1. HgInAsSe in R3m: HSE06 with spin-orbit coupling HSE06 Rashba fraction of the CBM spin texture 100 %, proportion of conduction band edge spin polarization along one axis, HSE06 hybrid functional 50 %, HSE06-calculated overall uniaxial share of spin polarisation at the conduction band edge 50 %, ΔE_valley (VBM, HSE06) 0.000 meV, difference between the minimum direct gap and the fundamental gap (HSE06+SOC) 0.00 eV